Simulation summary

WReFe2Pt4 [P4/mmm] was studied in r2SCAN, where its atomic volume equals 14.3 Å³/atom.
Within r²SCAN+rVV10, Cu5Se3 [P42/mnm, no. 136] is found to have an atomic volume of 16.5 Å³/atom.
Within r²SCAN+rVV10, GaReI6 [P-1] is found to have an atomic volume of 41.5 Å³/atom.
LiAl(CO3)2·10H2O [P-1, no. 2] was studied in r²SCAN+rVV10, where its atomic volume equals 7.6 Å³/atom.